{"formula": "m-zirconia", "case": "Ti_Zr-F_O, charge 0, spin 1/2, on the O site with 3 Zr at a mean 2.09 Å, about C1 symmetry, nucleus: F with 1 Ti at 2.14 Å and 2 Zr at 2.18 to 2.28 Å, part of the defect, 2.14 Å from the atom with the most spin", "xc": "PBEsol on HSE06 geometries", "remark": "in a test radical the isotropic part was over 25% off the all-electron value", "a_iso(¹⁹F) [MHz]": -11.7, "¹⁹F dipolar hyperfine coupling T (A∥ = A_iso + 2T) [MHz]": 11.5}
{"formula": "m-hafnium oxide", "case": "F_i-Ti_Hf, charge -2, spin 1/2, about C1 symmetry, nucleus: F with 3 Hf at 2.19 to 2.37 Å and 5 O at 2.28 to 2.52 Å, part of the defect, 3.25 Å from the atom with the most spin", "xc": "DFT-HSE06", "remark": "in a test radical the isotropic part was over 25% off the all-electron value", "a_iso(¹⁹F) [MHz]": -1.17, "¹⁹F dipolar hyperfine coupling T (A∥ = A_iso + 2T) [MHz]": 3.08}
{"formula": "ordered Hf0.5Zr0.5O2", "sg": "Pc, #7", "case": "La_Hf-F_O, polar orthorhombic phase, Hf and Zr in alternate (001) planes, charge -1, spin 1/2, on the O site with 1 Hf and 2 Zr at a mean 2.11 Å, about C1 symmetry, nucleus: F with 2 Zr at 2.16 to 2.19 Å and 1 La at 2.44 Å, part of the defect, 2.16 Å from the atom with the most spin", "xc": "DD-PBE0 on HSE06 geometries", "a_iso(¹⁹F) [MHz]": -2.00, "¹⁹F dipolar hyperfine coupling T (A∥ = A_iso + 2T) [MHz]": 6.77, "N↑ − N↓ in the atom's Voronoi cell [electrons]": 0.013}